Within r²SCAN, an O atom (of a hydroxyl; neighbours Ga at 1.97 Å (which has 4 O), In at 2.24 Å (5 O), Zn at 2.31 Å (5 O); H at 0.966 Å; 0.97 Å from the defect) at interstitial H (charge +1; as a hydroxyl; nearest metals Ga at 2.4 Å, In at 2.6 Å, Zn at 2.8 Å, Ga at 3.2 Å and Zn at 3.3 Å) in reduced-density amorphous InGaZnO4 (ρ = 4.75 g cm⁻³) (remark: such values missed their lab check; a learned potential made the glass) is found to have a ¹⁷O quadrupolar coupling constant C_Q of -7.16 MHz and an asymmetry parameter of the nuclear quadrupole interaction of 0.61.